DFT results

At the PBEsol against the same mixture level, Pb1 Pt2 Y1 (P63/mmc, hexagonal) (compare: mixture) shows an energy in PBEsol above the mixture of its competing phases of 59 meV per atom.
At the PBEsol against the same mixture level, ordered In0.5Al0.5N (I-42d, tetragonal) (compare: mixture) shows an energy in PBEsol above the mixture of its competing phases of 29 meV per atom.